trinickel nitride [P6322] by r2SCAN -> plasma energy (a) 2.6 eV, plasma energy (c) 3.8 eV
Ba2Bi3 [Immm] by PBEsol+SOC -> plasma energy 3.3 eV, root mean square Fermi speed 0.59 ×10⁶ m/s, coupling weighted logarithmic mean phonon energy 5.7 meV, coupling weighted root mean square phonon energy 7.0 meV, lambda times mean square phonon energy 33 meV², phonon energy below which half of lambda lies 6.7 meV
Ca2MgPt2 [Immm] by PBEsol+SOC -> plasma energy (a) 5.0 eV, plasma energy (b) 4.7 eV, plasma energy (c) 3.9 eV
TaNbMn2 [P4/mmm] by r2SCAN -> plasma energy 4.9 eV, root mean square Fermi speed 0.71 ×10⁶ m/s, states of both spins at Fermi level 0.26 per eV per atom, electron phonon coupling lambda 0.13, transport electron phonon coupling 0.12, phonon energy below which half of the transport coupling lies 29 meV
CaGaSn [P63/mmc] by r2SCAN -> plasma energy (a) 1.6 eV, plasma energy (c) 1.9 eV
DyIn4Pt4 [P63/mmc] by r2SCAN -> plasma energy 5.1 eV, root mean square Fermi speed 0.74 ×10⁶ m/s, coupling weighted logarithmic mean phonon energy 11 meV, coupling weighted root mean square phonon energy 12 meV, lambda times mean square phonon energy 50 meV², phonon energy below which half of lambda lies 10 meV
AlNiTb [P-62m] by r2SCAN -> plasma energy 3.7 eV, root mean square Fermi speed 0.35 ×10⁶ m/s, coupling weighted logarithmic mean phonon energy 14 meV, coupling weighted root mean square phonon energy 18 meV, lambda times mean square phonon energy 150 meV², phonon energy below which half of lambda lies 13 meV
BaCu2Pt3 [P6/mmm] by PBEsol+SOC -> plasma energy (a) 2.9 eV, plasma energy (c) 3.0 eV